First-principles data

Calculations on Li2Al2SeS3 [Fmm2] (P1 order with 67% unlike pairs) with HSE06 yield a density of 2.491 g/cm³ and a mean nearest-neighbour (NN) spacing of 2.320 Å. With r2SCAN, we obtain for Ti5N4 [I4/m] a density of 5.169 g/cm³, a mean nearest-neighbour (NN) spacing of 2.032 Å, a unit cell dimension a of 6.678 Å, a lattice parameter c of 4.255 Å and an average distance from the Ti site to its first coordination shell of 2.103 Å. With r2SCAN, we obtain for Mg2ZrTaN4 [Cmmm] a density of 7.327 g/cm³ and a mean nearest-neighbour (NN) spacing of 2.147 Å. Calculations on HgMg4S3Se2 [Imm2] with r2SCAN yield a density of 3.718 g/cm³, a mean nearest-neighbour (NN) spacing of 2.499 Å, a unit cell dimension a of 4.131 Å, a length of lattice vector b of 4.132 Å, a lattice parameter c of 28.88 Å and a mean distance d_avg of the 4 nearest atoms from the Mg site of 2.510 Å. With PBEsol, we obtain for GaIn5As3Sb3 [Pmm2] a density of 5.625 g/cm³, a mean nearest-neighbour (NN) spacing of 2.642 Å, a unit cell dimension a of 4.408 Å, a length of lattice vector b of 13.26 Å, a lattice parameter c of 6.231 Å and a mean distance d_avg of the 4 nearest atoms from the As site of 2.655 Å. With PBEsol, we obtain for Sc2InGa2N5 [P1] a density of 6.358 g/cm³ and a mean nearest-neighbour (NN) spacing of 2.108 Å. With HSE06, we obtain for MgHF [Ima2] a density of 2.318 g/cm³, a mean nearest-neighbour (NN) spacing of 1.959 Å, a unit cell dimension a of 6.065 Å, a length of lattice vector b of 6.478 Å and a lattice parameter c of 6.465 Å. Calculations on WGeO4 [P4/mmm] with r2SCAN yield a density of 9.216 g/cm³, a mean nearest-neighbour (NN) spacing of 2.100 Å, a unit cell dimension a of 3.428 Å, a lattice parameter c of 4.914 Å and a mean distance d_avg of the 4 nearest atoms from the W site of 2.095 Å. With r2SCAN, we obtain for Sc2CdGa2 [P4/mbm] a density of 5.795 g/cm³ and a mean nearest-neighbour (NN) spacing of 2.689 Å. Calculations on VNi2Ga [P4/mmm] with r2SCAN yield a density of 8.371 g/cm³, a mean nearest-neighbour (NN) spacing of 2.507 Å, a unit cell dimension a of 2.634 Å, a lattice parameter c of 6.809 Å and a mean distance d_avg of the 12 nearest atoms from the V site of 2.581 Å. Calculations on La2Co2O5 [Pbam] with r2SCAN yield a density of 7.203 g/cm³, a mean nearest-neighbour (NN) spacing of 2.051 Å, a unit cell dimension a of 5.494 Å, a length of lattice vector b of 10.70 Å, a lattice parameter c of 3.730 Å and a mean distance d_avg of the 4 nearest atoms from the Co site of 1.953 Å. With r2SCAN, we obtain for RhCu4Al5 [C2/m] a density of 5.875 g/cm³, a mean nearest-neighbour (NN) spacing of 2.459 Å, a unit cell dimension a of 12.08 Å, a length of lattice vector b of 4.031 Å, a lattice parameter c of 6.793 Å and a β (conventional cell) of 122.8 °.